Calculations on tetragonal lead scandium niobate (Pb₂ScNbO₆) [P4/mmm, tetragonal] with DFT (r2SCAN) (remark: doubtful) yield an average electron effective mass of 0.47 m0. Calculations on Li4SrN2 [I41/amd] with PBEsol+D3 yield an average electron effective mass of 0.26 m0. With DFT (r2SCAN), we obtain for tetragonal Ba₄SbBiO [I4mm, tetragonal] an average electron effective mass of 0.23 m0. With DFT-PBEsol, we obtain for monoclinic Na₂Li₂Zn₂SeS₃ [Cm, monoclinic] an average electron effective mass of 0.19 m0. Calculations on KAlSi [P-6m2] with AK13 (remark: doubtful) yield an average electron effective mass of 0.81 m0. Calculations on cubic NaLiSe [F-43m, cubic] with DFT-PBEsol yield an average electron effective mass of 0.25 m0. With DFT-PBEsol, we obtain for cubic TiIrZnAl [F-43m, cubic] an average electron effective mass of 1.26 m0. With DFT (r2SCAN), we obtain for rhombohedral Zn₄SSeTe₂ [R3m, rhombohedral] an average electron effective mass of 0.15 m0.